Computed values

Crystal & System & Method & Result \\
\hline
aqueous [SnF3]⁻ & trigonal pyramidal, singlet & B3LYP-D4/C-PCM with 12 explicit outer waters & mean bond length from Sn to F 2.105 Å; number of hydrogen bonds donated to the outer waters 0.00; number of hydrogen bonds accepted from the outer waters 6 \\
[SnF(OH)$_3$(H$_2$O)$_2$] species in an aqueous medium & singlet octahedral complex & B3LYP-D4/C-PCM with 12 explicit outer waters & mean bond length from Sn to F 2.012 Å; mean bond length from Sn to hydroxide 2.041 Å; mean bond length from Sn to water 2.198 Å; number of hydrogen bonds donated to the outer waters 7; number of hydrogen bonds accepted from the outer waters 6 \\
[SnF(H$_2$O)$_5$]³⁺(aq) & singlet octahedral complex & B3LYP-D4/C-PCM with 12 explicit outer waters & mean bond length from Sn to F 1.974 Å; mean bond length from Sn to water 2.090 Å; number of hydrogen bonds donated to the outer waters 10; number of hydrogen bonds accepted from the outer waters 0.00 \\